Simulation summary

[DFT-r2SCAN] BiSnCl5 in P-1: formation energy = -1.15 eV/atom
[DFT-r2SCAN] Ca₄O₃ in #25: formation energy = -2.71 eV/atom
[DFT-PBEsol] Co₄MoTaLi₂ in #123: formation energy = 0.04 eV/atom
[DFT-r2SCAN] Rh₂Nb₂B₃ in #15: formation energy = -0.57 eV/atom
[DFT-r2SCAN] Sc4NbB4O3 in P-3m1: formation energy = -2.06 eV/atom
[r2SCAN+rVV10] Y2S3 in R-3c, no spin: formation energy = -2.40 eV/atom; vs experiment: Y2S3 (P21/m): formation enthalpy = -2.446 eV/atom (298 K)
[r2SCAN+U] InFeCdO₄ in #74: formation energy = -1.66 eV/atom
[DFT-r2SCAN] Pt₃W in #221: formation energy = -0.05 eV/atom
[DFT-r2SCAN] SnMgP₂ in #29: formation energy = -0.41 eV/atom
[r2SCAN+U+rVV10] Ga2SnVO4 in P21/m: formation energy = -1.84 eV/atom
[DFT-r2SCAN] V₂Zn₂O₇ in #2: formation energy = -2.21 eV/atom
[DFT-r2SCAN] InBiBa₂O₆ in #225: formation energy = -2.14 eV/atom
[DFT-r2SCAN] Al₂FeGe in #129, spin-unpolarized: formation energy = -0.04 eV/atom
[DFT-r2SCAN] NbTa₂LaN₆ in #12: formation energy = -1.21 eV/atom
[r2SCAN+rVV10] RhCo₂Fe₃ in #123: formation energy = -0.21 eV/atom
[r2SCAN+rVV10] V2O5 in C2/m: formation energy = -2.49 eV/atom; vs experiment: V2O5 (Pmmn): formation enthalpy = -373 kcal/mol (298 K)
[DFT-r2SCAN] WAlLa₂N₅ in #44: formation energy = -1.28 eV/atom
[r2SCAN+rVV10] Sn₂InAgSiN₄ in #14: formation energy = -0.25 eV/atom
[DFT-r2SCAN] Ga₅CaSi₃ in #63: formation energy = -0.10 eV/atom
[r2SCAN+U] Mn₅Cu₃LiO₁₂ in #24: formation energy = -1.65 eV/atom
[DFT-r2SCAN] NiBe₄O₅ in #160: formation energy = -2.52 eV/atom
[DFT-r2SCAN] Cu₂RuCa₃ in #62: formation energy = -0.04 eV/atom
[DFT-r2SCAN] Co₂MnMo in #225: formation energy = -0.07 eV/atom
[DFT-r2SCAN] Sn₃AlAg₂Ge₃ in #51: formation energy = 0.04 eV/atom